Calculated properties

| compound | system | method | remark | result |
|---|---|---|---|---|
| Σ7 (321)[-111] symmetric tilt grain boundary in bcc Ta | - | DFT (r2SCAN) | this method missed its lab check | grain boundary energy per unit area 1.229 J/m2; interfacial excess volume per unit area 0.09 Å |
| β-Si3N4(0001) with 6.0 NH2/nm² and 6.0 NH/nm² | band of the C-O stretch of CO bonded to Mo (the lower in wavenumber of 2 such; 4 modes per cell) at the reacting site after the step Mo(CO)6 → Mo(CO)5* + CO, A_cell = 1.5 nm² | DFT (PBEsol) | the product may have lower forms | average length of the stretching bonds 1.160 Å |
| the gas-phase dissociative ionization e⁻ + CF3OCF=CF2 → CF3OCCF2 + F⁺ + 2 e⁻ | parent molecule: perfluoro(methyl vinyl ether) | PBE0-D3(BJ)//ωB97X-D3(BJ) | - | thermodynamic threshold energy at 0 K 22.59 eV |
| SiCl(CH3)3 + SiH3N(CH3)2 → SiCl(CH3)2(N(CH3)2) + SiH3CH3 ligand-transfer reaction in the gas phase | - | transition-state theory with Eckart tunneling on PBE0-D3(BJ)//ωB97X-D3(BJ) | not checked against measurements | common logarithm of the high-pressure limiting rate coefficient in cm³ molecule⁻¹ s⁻¹ at 100 °C -40.9; common logarithm of the high-pressure limiting rate coefficient in cm³ molecule⁻¹ s⁻¹ at 200 °C -35.8; common logarithm of the high-pressure limiting rate coefficient in cm³ molecule⁻¹ s⁻¹ at 300 °C -32.5; common logarithm of the high-pressure limiting rate coefficient in cm³ molecule⁻¹ s⁻¹ at 400 °C -30.1 |